Q: What does rev-vdW-DF2 give for Zr5SSe4Te5 (P3m1)?
A: The density of states within about 0.4 eV of the Fermi level is 0.316 states/eV per atom.

Q: What does r²SCAN give for Ca2AsI (P3m1) ([0001], [1-100] shear strain component = +1.12%) (remark: doubtful)?
A: The hole mass (harmonic mean over directions) is 1.084 m_e.